Calculated properties

| Compound | Symmetry | Method | Volume [Å³/atom] |
|---|---|---|---|
| Ba2ScNbO6 | P4/mmm | DFT (r2SCAN) | 14.0 |
| tetragonal Ru<sub>3</sub>FeSi<sub>4</sub> | No. 123 | DFT (r2SCAN) | 11.9 |